{"compound": "Ca2Y2AgAuTe6", "space_group": "Amm2", "method": "r²SCAN+SOC", "computed minimum direct energy gap [eV]": 0.963}
{"compound": "trigonal SnGe3Si8", "space_group": "P3m1", "method": "r²SCAN+SOC", "remark": "doubtful: the gap is so narrow that the bands may be crossed or inverted", "computed minimum direct energy gap [eV]": 0.531}